Computed values

MACE-MPA-0 (machine-learned potential) run on Al2STe2 (I41md) finished: volume per atom = 34.5 A^3/atom
Stillinger-Weber (force field) run on ordered HgS0.25Te0.75 (Cm, monoclinic) (remark: without LO-TO splitting) finished: highest optical phonon frequency at Γ = 322 cm^-1
PET-OMat-S (machine-learned potential) run on ordered Hf0.5Zr0.5Mn2 (F-43m, cubic) (remark: doubtful: the differences between the cells may be largely numerical noise or rounding; without LO-TO splitting) finished: highest optical phonon frequency at Γ = 310 cm^-1
HLE16 run on Rb2AsPSe6 (Imm2, orthorhombic) finished: orientationally averaged effective hole mass (harmonic average) = 1.444 m_0
AK13 run on Na2SrAsF (P4/mmm, tetragonal) finished: average electron effective mass = 0.38 m_0
OFR2 run on Ti2AlC (R-3m, rhombohedral) finished: formation energy = -0.76 eV atom⁻¹
SOGGA11 run on CdHgS2 (Pmc21) (remark: doubtful) finished: static dielectric constant = 13.4
PET-OMat-S (machine-learned potential) run on LaCd2SnGe (I4mm, tetragonal) finished: volume per atom = 25.5 A^3/atom
LC-ωPBE run on Ga2TaBiO8 (Cmmm), on the lattice of Ga2TaSbO8 finished: calculated band gap Eg = 7.62 eV
GGA-PBEsol run on PdAgZnIn (F-43m, cubic) finished: formation energy = -0.27 eV atom⁻¹
MACE-MPA-0 (machine-learned potential) run on In3WTe2 (I4/mmm, tetragonal) (remark: without LO-TO splitting) finished: highest optical phonon frequency at Γ = 203 cm^-1
HSE06 hybrid DFT run on ordered In0.6Al0.4P0.4As0.6 (R3m, rhombohedral) finished: calculated Eg^dir = 1.400 eV, orientationally averaged effective hole mass (harmonic average) = 0.194 m_0
HSE06 hybrid DFT run on Ni2Au (Fd-3m, cubic) finished: volume per atom = 12.7 A^3/atom
AM05 run on ordered Mg0.5Zn0.5S (Pna21, orthorhombic), +0.5% (001) biaxial strain finished: calculated band gap Eg = 2.81 eV
optB88-vdW run on WMnFeAl (F-43m, cubic), -1% (001) biaxial strain finished: volume per atom = 12.4 A^3/atom
GGA-PBEsol run on RbBiIn2I6 (R3, rhombohedral) finished: volume per atom = 46.2 A^3/atom
r²SCAN+SOC run on Ag2CaSnCl6 (R3, rhombohedral) (remark: doubtful) finished: orientationally averaged effective hole mass (harmonic average) = 1.770 m_0
PET-MAD-S 1.6 (machine-learned potential) run on PtPd2In3 (P4/mmm, tetragonal) (remark: without LO-TO splitting) finished: highest optical phonon frequency at Γ = 160 cm^-1
DD-r²SCANH run on ordered Ga0.4Al0.6Sb (Imm2, orthorhombic) finished: calculated Eg^dir = 1.477 eV
GGA-PBEsol run on Hf2SnSiO8 (I-4m2) finished: volume per atom = 11.8 A^3/atom
r2SCAN meta-GGA run on HgRhF6 (R-3, rhombohedral) (remark: without LO-TO splitting) finished: highest optical phonon frequency at Γ = 584 cm^-1
HSE06 hybrid DFT run on ordered In0.5Al0.5P0.5Sb0.5 (P2221, orthorhombic) finished: bulk elastic modulus = 62 GPa
r2SCAN meta-GGA run on ScAlTa2O8 (Imm2, orthorhombic) finished: orientationally averaged effective hole mass (harmonic average) = 2.011 m_0
GGA-PBEsol run on ordered CdBr0.5Cl2.5 (C2, monoclinic) (remark: doubtful) finished: orientationally averaged effective hole mass (harmonic average) = 3.542 m_0